Calculated properties

monoclinic zirconium oxide (P2₁/c), Mg incorporated on the Zr sublattice, charge -1, spin 1/2, about C1 symmetry, nucleus: Zr with 7 O at 2.05 to 2.25 Å, 2.25 Å from the atom with the most spin | HSE06 (remark: this charge is never the stable one; the isotropic part is numerically unsure by about 3 MHz; the isotropic part lacks core polarization) | isotropic ⁹¹Zr HFCC: 9.64 MHz